Computed values

When a Zn(Si) center in beta-silicon nitride (charge state 0, 2 unpaired spins, defect concentration 1e20 cm⁻³, at 300 K in the relaxation time approximation) is calculated with PBEsol (partly with r²SCAN force constants) + T-matrix and Boltzmann transport (remark: the same calculation in r2SCAN missed its lab check; leaves out scattering by the defect's spin or reorientation; may not be converged in the phonon mesh; this method makes the pure crystal's conductivity far too high; the force constants are rough; sensitive to a small gap between the defect's levels), the cut-off frequency below which phonon modes account for 50% of the lattice heat conduction is 2.6 THz and the phonon mean free path at 50% cumulative thermal conductivity is 240 nm. When a Pb(Zn) center in rhombohedral indium gallium zinc oxide [No. 160] (ordered model, q = +2, n_def = 1×10²⁰ cm⁻³, T = 300 K, BTE-RTA without phonon-carrier scattering) is calculated with PBEsol (partly with r²SCAN force constants) + T-matrix and Boltzmann transport (remark: the same calculation in r2SCAN missed its lab check on dopants that give free carriers; the defect's scattering is probably a little low; the real, disordered material conducts heat much less well), the cut-off frequency below which phonon modes account for 50% of the lattice heat conduction is 1.2 THz and the phonon mean free path at 50% cumulative thermal conductivity is 210 nm. When a C(O) center in zinc oxide (defect charge +3, 1 unpaired spin, C shifted off its lattice site, akin to an interstitial-vacancy complex, no phonon scattering by electrons or holes, 1E20 defects/cc, single-mode RTA at 300 K) is calculated with HSE06 (partly with r²SCAN force constants) + T-matrix and Boltzmann transport (remark: the same calculation in r2SCAN missed its lab check on dopants that give free carriers; the defect's scattering is probably a little low; leaves out scattering by the defect's spin or reorientation; rough, as an atom is too loosely held to be harmonic), the cut-off frequency below which phonon modes account for 50% of the lattice heat conduction is 3.4 THz and the phonon mean free path at 50% cumulative thermal conductivity is 15 nm. When a Co(Ge) center in zinc-blende Ge0.5Si0.5 (ordered model, q = 0, 1 unpaired electron(s), 1×10²⁰ cm⁻³ defects, T = 300 K, RTA) is calculated with HSE06 (partly with r²SCAN force constants) + T-matrix and Boltzmann transport (remark: the same calculation in r2SCAN missed its lab check; leaves out scattering by the defect's spin or reorientation; rough, as its electronic state depends on the k-points; the real, disordered material conducts heat much less well), the cut-off frequency below which phonon modes account for 50% of the lattice heat conduction is 2.7 THz and the phonon mean free path at 50% cumulative thermal conductivity is 81 nm. We ran r²SCAN + T-matrix and Boltzmann transport on a N(i) center in silicon (-1 charge state, 1 × 10²⁰ defects per cm³, at 300 K within the relaxation time approximation, excluding scattering by free carriers) (remark: this method missed its lab check on dopants that give free carriers; rough, as an atom is too loosely held to be harmonic; its structure depends on the supercell's size) and found that its cut-off frequency below which phonon modes account for 50% of the lattice heat conduction is 1.9 THz and its phonon mean free path at 50% cumulative thermal conductivity is 1100 nm. When interstitial Co in wurtzite AlN [P63mc] (charge -1, no free-carrier scattering, 1e20 defects/cm³, 300 K, relaxation-time approximation) is calculated with HSE06 (partly with r²SCAN force constants) + T-matrix and Boltzmann transport (remark: the same calculation in r2SCAN missed its lab check on dopants that give free carriers; the defect's scattering is probably a little low; from a small supercell, whose images affect the defect strongly), the cut-off frequency below which phonon modes account for 50% of the lattice heat conduction is 3.1 THz and the phonon mean free path at 50% cumulative thermal conductivity is 460 nm. When a Li(Si) center in 3C-silicon carbide (RTA at 300 K, q = -1, S = 2/2, n_def = 1×10²⁰ cm⁻³, without phonon–carrier scattering) is calculated with HSE06 (partly with r²SCAN force constants) + T-matrix and Boltzmann transport (remark: the same calculation in r2SCAN missed its lab check on dopants that give free carriers; the defect's scattering is probably a little low; leaves out scattering by the defect's spin or reorientation; may not be converged in the phonon mesh; rough, as its electronic state depends on the k-points), the cut-off frequency below which phonon modes account for 50% of the lattice heat conduction is 2.8 THz and the phonon mean free path at 50% cumulative thermal conductivity is 1100 nm.